{"compound": "cristobalite silicon dioxide(001) surface", "space_group": "P4₁2₁2", "system": "thickness t = 10.3 Å", "method": "PBE", "electron affinity [eV]": 4.0, "experiment": "SiO2 (amorphous): electron affinity 0.9 eV (298 K)"}